Computed values

Crystal & System & Method & Remark & Magnetic moment per atom [μ_B/atom] \\
\hline
β-Cu$_2$As$_2$O$_7$ & +0.8% uniaxial strain along [001] & DFT-LDA & doubtful: the run may have ended in a false, metastable or unconverged electronic or spin state & 0.00 \\